{"compound": "ordered In0.25Al0.75P0.25As0.75", "space_group": "Pmm2", "method": "HSE06 hybrid DFT", "lattice constant a [Å]": 4.052, "lattice constant b [Å]": 4.052, "lattice constant c [Å]": 11.47}
{"compound": "GaAuTe2", "space_group": "I-42d", "system": "Zn_Ga, 1 in 8", "method": "r2SCAN meta-GGA", "lattice constant a [Å]": 6.224, "lattice constant c [Å]": 12.36, "mean distance from the doped site to its 4 nearest neighbours [Å]": 2.640, "change in volume per atom [%]": -0.505}
{"compound": "BaIrSnGe", "space_group": "P4/nmm", "system": "(100) surface, 8.4 Å film", "method": "HSE06 hybrid DFT", "work function [eV]": 2.9}
{"compound": "Ti2RuB2", "space_group": "P4/mbm", "system": "(100) surface, 5.8 Å film", "method": "HSE06 hybrid DFT", "density of states within about 0.2 eV of the Fermi level [states/eV per atom]": 0.400}